| Compound | Symmetry | Theory | Result |
|---|---|---|---|
| CaSO4 | #141 | G0W0 with the Bethe-Salpeter equation (from r2SCAN) | computed E_g^opt (G0W0+BSE) 8.72 eV; lowest zero-momentum exciton energy E_X (G0W0/BSE) 8.72 eV; computed binding energy of the exciton associated with the optical gap 1.06 eV |
| LuSBr | #59 | r2SCANh | magnetization M 0.00 μ_B/atom |